At the hybrid DFT (HSE06) level, Co1 Ni2 O6 Ta1 (space group R3) shows a magnetic moment per atom of 0.40 μ_B/atom.